First-principles data

HSE06 predicts that IrAsP (No. 14) has a computed band gap of 1.32 eV. HSE06 predicts that Na₂NiF₆ (No. 150) has a computed band gap of 4.70 eV. HSE06 gives PbLu2O4 (Cmcm) a computed band gap of 3.59 eV. r²SCAN gives B2 TiRh a computed band gap of 0.00 eV. As measured, TiRh (phase not stated) has a band gap of 0 eV (a metal, no gap). an optimally tuned hybrid with spin-orbit coupling gives LiAsO₃ (lithium metaarsenate) (No. 52) a computed band gap of 5.73 eV. PBE gives LiCaCl₃ (No. 36) a computed band gap of 5.04 eV. HSE06 gives RhSbTe (No. 198) a computed band gap of 0.75 eV. HSE06 predicts that PbHgF₆ (No. 148) has a computed band gap of 3.11 eV.